When CaVO2H [P4/mmm, #123] is calculated with SOGGA (remark: not the ground state; doubtful), the lowest q = 0 optical phonon frequency ν_opt (minus sign if imaginary) is 160.8 cm⁻¹.
When BiGaSb2S6 [R3m, #160] (in the BiInSb2S6 lattice) is calculated with rVV10, the lowest q = 0 optical phonon frequency ν_opt (minus sign if imaginary) is -59.40 cm⁻¹.
We ran DFT (PBEsol) on PdHgF6 [R-3] and found that its lowest q = 0 optical phonon frequency ν_opt (minus sign if imaginary) is 101.7 cm⁻¹, its ε∞ (isotropic average) is 4.239, its polarization-averaged long-wavelength refractive index is 2.059 and its double refraction (ne − no) is 0.098.
We ran HSE06 hybrid DFT on Rb2PdF6 [P-3m1] and found that its lowest q = 0 optical phonon frequency ν_opt (minus sign if imaginary) is 56.24 cm⁻¹.
We ran PET-MAD-S 1.6 (machine-learned potential) on ZrGe [Pnma] and found that its lowest q = 0 optical phonon frequency ν_opt (minus sign if imaginary) is 97.65 cm⁻¹.
We ran PET-MAD-S 1.6 (machine-learned potential) on cesium hexafluorotantalate [Fm-3m, #225] and found that its lowest q = 0 optical phonon frequency ν_opt (minus sign if imaginary) is 37.72 cm⁻¹.
We ran LC-ωPBE on Ag3ZrF7 [Cm, #8] and found that its lowest q = 0 optical phonon frequency ν_opt (minus sign if imaginary) is 16.56 cm⁻¹.
When Rb2PdF5 [P4/mmm] (at 5 GPa) is calculated with PET-MAD-S 1.6 (machine-learned potential), the lowest q = 0 optical phonon frequency ν_opt (minus sign if imaginary) is 78.12 cm⁻¹.
We ran DFT (PBEsol) on Na2Pb2S3 [C2/m, #12] and found that its lowest q = 0 optical phonon frequency ν_opt (minus sign if imaginary) is 44.99 cm⁻¹, its ε∞ (isotropic average) is 6.754 and its polarization-averaged long-wavelength refractive index is 2.599.
We ran DFT-LDA on ordered Sn0.5Ge1.5C [P3m1, #156] and found that its lowest q = 0 optical phonon frequency ν_opt (minus sign if imaginary) is 70.87 cm⁻¹.
We ran HISS on 3R-copper aluminum oxide and found that its lowest q = 0 optical phonon frequency ν_opt (minus sign if imaginary) is 154.7 cm⁻¹.
We ran MACE-MPA-0 (machine-learned potential) on TaPt2 [Immm, #71] (at 3 GPa) and found that its lowest q = 0 optical phonon frequency ν_opt (minus sign if imaginary) is 93.38 cm⁻¹.